Task: estimate the r²SCAN result for W impurity at the Σ7 (21-30)[0001] symmetric tilt grain boundary in hexagonal close-packed Ru (solute at the Ru site with the most free volume, 1 atom per 0.61 nm²) (remark: this method missed its lab check).
Answer: ΔE$_{seg}$ (bulk Ru substitutional reference, negative = exothermic segregation) -0.29 eV